cubic boron nitride, B vacancy neighboring a Si substitutional on B, charge 0, spin 1, about Cs symmetry, nucleus: B with 4 N at 1.50 to 1.58 Å, 3.09 Å from the atom with the most spin, mean of 2 alike | HSE06 (remark: in a test radical the isotropic part was over 25% off the all-electron value) | isotropic ¹¹B hyperfine coupling a -7.45 MHz | axial ¹¹B hyperfine coupling b (A∥ = a + 2b) 0.99 MHz